{"compound": "theta-Al2O3", "space_group": "C2/m", "system": "F on O's site next to a vacancy of O, charge 0, spin 1/2, on the O site with 3 Al at a mean 1.83 Å and the O site with 3 Al at a mean 1.79 Å, about C1 symmetry, nucleus: Al with 3 O at 1.78 to 1.84 Å and 1 Al at 2.46 Å, 2.46 Å from the atom with the most spin", "method": "DD-PBE0 on HSE06 geometries", "remark": "the isotropic part lacks core polarization", "²⁷Al Fermi contact coupling A_iso [MHz]": 277, "²⁷Al anisotropic hyperfine constant b (A∥ = a + 2b) [MHz]": 19.9}
{"compound": "AlN", "system": "(Li_Al + Ga_Al) complex, charge +1, spin 3/2, about Cs symmetry, nucleus: Al with 4 N at 1.87 to 1.89 Å, 3.81 Å from the atom with the most spin, mean of 2 alike", "method": "HSE06", "remark": "the isotropic part lacks core polarization", "²⁷Al Fermi contact coupling A_iso [MHz]": -8.84, "²⁷Al anisotropic hyperfine constant b (A∥ = a + 2b) [MHz]": 0.41}